formula & case & method & remark & tensile (+) or compressive (−) surface stress along the cell's 5.06 Å axis [N/m] & τ⊥ (surface stress normal to the 5.06 Å cell edge, tension positive) [N/m] & magnitude of the surface stress fxy (x along the 5.06 Å cell edge) [N/m] \\
\hline
free-standing (001) slab of tetragonal (P42/nmc) Hf₀.₅Zr₀.₅O₂ with 8 cation layers & hkl relative to a 3.6 Å × 3.6 Å × 5.2 Å cell, alternating Hf and Zr cation planes, each surface covered with 2 H₂O per 26 Å² cell & r2SCAN+rVV10 & not checked against measurements; it may have no barrier to the lower form; only metastable & -1.63 & -1.50 & 0.56 \\